DFT results

formula, space group, functional, remark, bulk elastic modulus [GPa]
Ge1 Ni1 Pd5 Si2, #38, DFT-PBEsol, -, 191
C1 Cr5 Ge3, #193, DFT-PBEsol, -, 202
Cs1 Lu1 Te2, #194, PET-OMat-S (machine-learned potential), -, 27
Y2AsSb, P63/mmc, PET-MAD-S 1.6 (machine-learned potential), -, 65
C1 Co2, #58, DFT-r2SCAN, "doubtful: the cells may be in different spin or electronic states, so their differences needn't come from the stated change", 279
Cu1 Fe2 Zr3, #123, DFT-PBEsol, -, 156
Cu2 La1 P2, #164, DFT-PBEsol, -, 107
Ag1 Au1 Ge2 La1, #119, PET-OMAD-S (machine-learned potential), -, 92
Co1 Ge2, #225, SOGGA11, -, 121
Ag2 Co2 Cu1, #160, DFT-PBEsol, -, 160
Ca1 O6 Ru1 Sr2, #225, SevenNet-0 (machine-learned potential), not the ground state, 115
C5 Ta3 Ti1 V1, #107, DFT-PBEsol, -, 322
Co1 Cu4 Ni5, #123, EAM (force field), -, 151
Ge2 Ta1 Ti2, #127, PET-OMat-S (machine-learned potential), -, 150
Cr2 Mn3 Rb1 S8, #12, SevenNet-l3i5 (machine-learned potential), -, 15
Cu2 Mo3 Ru10 W1, #44, PET-OMAD-S (machine-learned potential), -, 285